We ran r²SCAN+U on Rb3Sr2UO6 (space group C2/m) and found that its U-projected spin moment magnitude from a calculation with spin-orbit coupling is 0.85 μ_B and its total spin magnetic moment with spin-orbit coupling is 0.94 μB per formula unit.
When AgIn2 (space group Cmmm, No. 65) is calculated with r2SCAN, the Ag 4d PDOS at E_F (states/eV/Ag atom) is 0.051, the In 5s PDOS at E_F (states/eV/In atom) is 0.099 and the In 5p PDOS at E_F (states/eV/In atom) is 0.35.
We ran r²SCAN+rVV10 on C16H14CdN6 (space group P21/c, No. 14) and found that its E_above_hull is 181 meV per atom, its cohesion energy is 5.04 eV/atom and its mass density is 1.84 g/cm³.
We ran r2SCAN on ZrCoB4 (space group Pbam) and found that its ρ × λ (worst axis) is 32.0 ×10⁻¹⁶ Ω m².
When Cs2SrCl4 (space group Pbam, No. 55) is calculated with r²SCAN+rVV10 shifted to the HSE06 gap, the long-wavelength refractive index is 1.60, the ion-clamped dielectric constant is 2.56, the refractive index at 589 nm is 1.62, the Δn (long-wavelength limit) is 0.009, the optical birefringence at 589 nm is 0.010 and the Abbe value is 49.
When Y2CuGe (space group P21/m, No. 11) is calculated with r2SCAN, the Bader volume averaged over Y sites is 17.6 Å3, the Bader volume averaged over Cu sites is 23.9 Å3 and the Bader volume averaged over Ge sites is 30.4 Å3.
When Sr3Ca5Te8 (space group R-3m) is calculated with r²SCAN+rVV10, the valence-band separation E_v1 − E_v2 is 0.00 eV.
When Ni14RuIr (space group Amm2, No. 38) is calculated with r2SCAN, the volume is 11.1 Å³/atom.
When ScGa2AlS6 (space group C2/c, No. 15) is calculated with r²SCAN shifted to the HSE06 gap, the long-wavelength refractive index is 2.48, the ion-clamped dielectric constant is 6.13, the refractive index at 589 nm is 2.62, the Δn (long-wavelength limit) is 0.051, the optical birefringence at 589 nm is 0.045 and the direct absorption edge (α = 1 μm⁻¹) is 2.66 eV.
When La6Ga5Al (space group Immm, No. 71) is calculated with r2SCAN, the La 5d PDOS at E_F (states/eV/La atom) is 0.47, the La 4f PDOS at E_F (states/eV/La atom) is 0.060, the Ga 4s PDOS at E_F (states/eV/Ga atom) is 0.032, the Ga 4p PDOS at E_F (states/eV/Ga atom) is 0.22 and the Al 3p PDOS at E_F (states/eV/Al atom) is 0.22.
When La2Pd3Si (space group Fmmm) is calculated with r2SCAN, the computed energy gap is 0.00 eV.
We ran r2SCAN on Sc2CSe (space group R-3m, No. 166) and found that its plasma frequency is 1.23 eV, its root mean square (RMS) electron velocity on the Fermi surface is 4.31 ×10⁵ m/s, its interconnect figure of merit ρλ is 143 ×10⁻¹⁶ Ω m², its ω_p,min is 1.06 eV, its largest principal plasma frequency is 1.31 eV and its resistivity scaling figure of merit ρλ for the best axis is 130 ×10⁻¹⁶ Ω m².